{"formula": "Cd2SSe", "sg": "P3m1, No. 156", "case": "strained +3.38% in shear between [11-20] and [1-100]", "xc": "HSE06@PBE", "computed band gap [eV]": 1.43}
{"formula": "GeWS2Se2", "sg": "P-3m1, No. 164", "xc": "TM", "computed band gap [eV]": 0.00}